[TM] tetragonal HfRb2ClBr5 [I4mm, No. 107], Te-for-Br substitution (Te_{Br}) (5-fold site), site fraction 1/20: total spin magnetic moment of the cell = 1 Bohr magnetons, highest spin magnetic moment among all atomic sites = 0.435 Bohr magnetons